Simulation summary

* trigonal LaKGe4 (#164): PBEsol phonon-limited resistivity at 300 K along the best direction 43.95 μΩ cm, ratio of the highest to the lowest resistivity by direction 4.35, phonon-limited resistivity at 77 K by Ziman's formula 9.98 μΩ cm, rise of the phonon-limited resistivity with temperature at 300 K 0.36 % per K, Drude lifetime of the electrons at 300 K 35.2 fs, plasma energy in PBEsol 1.53 eV
* InSc2C MAX phase: PBEsol phonon-limited resistivity at 300 K along the best direction 20.95 μΩ cm, ratio of the highest to the lowest resistivity by direction 34.00, phonon-limited resistivity at 77 K by Ziman's formula 6.15 μΩ cm, rise of the phonon-limited resistivity with temperature at 300 K 0.35 % per K, Drude lifetime of the electrons at 300 K 11.3 fs, plasma energy in PBEsol 3.74 eV